First-principles data

Crystal  Symmetry  Theory  Result
lead calcium ruthenium oxide (PbCaRuO4)  I4mm, tetragonal  PBEsol  mean atomic volume 13.0 Å3/atom
K2NiF4-type Ca2GeO4  -  HSE03  calculated smallest direct gap 5.320 eV
AsSbSe2Te  R3m  PBE+D3(BJ)  VRH shear modulus G 27.71 GPa; E_Hill 68.59 GPa; C11 95.63 GPa; C12 28.35 GPa; C13 28.10 GPa
Li2MgPb intermetallic  Fm-3m, cubic  r2SCAN  DOS within ~0.2 eV of EF 0.223 states/eV per atom; ⟨vF⟩ 8.780 10⁵ m/s